Formula & Symmetry & Case & Method & Remark & Result \\
\hline
TiSi7C8 & P3m1 & N substituting for C (site 4 of 8), 4.17% N & B3PW91 & doubtful: a hybrid seldom loses a moment, so this one has probably kept a false state from its start & calculated widest gap near the Fermi level 1.506 eV; calculated gap between filled and empty levels 0.000 eV; net spin moment of the cell 0.111 μB; largest spin moment on one atom 0.050 μB \\
RbKAgP & P21/m & Rb_Ag[0], supercell size: 32 atoms & DSH & - & calculated widest gap near the Fermi level 1.806 eV; calculated gap between filled and empty levels 1.806 eV \\